Computed values

compound	system	functional	Bader charge of Te (ground state) [e]	change in the Bader charge of Te (from the perfect crystal) [e]
zinc-blende cadmium(II) telluride	tin-on-cadmium substitution, charge +2, atom: Te with 1 Sn at 2.81 Å and 3 Cd at 2.96 Å, 2.8 Å from the defect	r²SCAN	-0.52	0.08